Al<sub>6</sub>BaHfNi<sub>4</sub> in P6/mmm, No. 191, -1.2% biaxial strain parallel to (0001) by PBE → mean density of states in a window of roughly ±0.4 eV centred on E<sub>F</sub> 0.570 states/eV per atom
ferrosoferric oxide (Fe<sub>3</sub>O<sub>4</sub>) in Fd-3m, No. 227 by PBEsol (remark: not the ground state) → mean density of states in a window of roughly ±0.4 eV centred on E<sub>F</sub> 0.871 states/eV per atom, spin polarization ratio near the Fermi energy -92.59 %, largest atomic spin magnetic moment 3.357 μB; vs lab value: ordered moment = 3.82 μB (single crystal, for Fe, 298 K, A (tetrahedral) site, 1.2% Ti, room temperature uncertain)
Co<sub>3</sub>Nb<sub>2</sub>Ni in P6<sub>3</sub>/mmc, No. 194 by PBEsol → mean density of states in a window of roughly ±0.4 eV centred on E<sub>F</sub> 1.494 states/eV per atom
HfNb<sub>3</sub>Si<sub>8</sub> in C222, No. 21 by LAK → mean density of states in a window of roughly ±0.4 eV centred on E<sub>F</sub> 0.271 states/eV per atom
C<sub>3</sub>GeSi<sub>3</sub>Sn in Pm, No. 6, +0.75% uniaxial deformation along [001] by PW91 → mean density of states in a window of roughly ±0.4 eV centred on E<sub>F</sub> 0.090 states/eV per atom
Co<sub>6</sub>Ge<sub>3</sub>Si<sub>3</sub>Zr in P-6m2, No. 187 by LAK → mean density of states in a window of roughly ±0.4 eV centred on E<sub>F</sub> 0.504 states/eV per atom
rhombohedral elemental antimony by LDA (remark: doubtful) → mean density of states in a window of roughly ±0.4 eV centred on E<sub>F</sub> 0.152 states/eV per atom
IrLi<sub>2</sub>S<sub>3</sub> in C2/m, No. 12 by PBE (remark: doubtful: it relaxed to a cell whose proportions differ from the given one's by over 8%) → mean density of states in a window of roughly ±0.4 eV centred on E<sub>F</sub> 0.637 states/eV per atom
GeSn<sub>5</sub> in Cm, No. 8, +2.4% biaxial strain parallel to (010) by PBE → mean density of states in a window of roughly ±0.4 eV centred on E<sub>F</sub> 0.142 states/eV per atom, strain energy 7.633 meV per atom, average in-plane normal stress (+ tensile, − compressive) 1.394 GPa
CoNi3Si8 in Pmmm, -1% biaxial strain in the (001) plane by vdW-DF2 → mean density of states in a window of roughly ±0.4 eV centred on E<sub>F</sub> 0.206 states/eV per atom
NbTe<sub>4</sub>W in Pmn2<sub>1</sub>, No. 31 by r2SCAN+rVV10 → mean density of states in a window of roughly ±0.4 eV centred on E<sub>F</sub> 0.346 states/eV per atom
CGePb<sub>2</sub> in P3m1, No. 156, at 1 GPa by PBE → mean density of states in a window of roughly ±0.4 eV centred on E<sub>F</sub> 0.369 states/eV per atom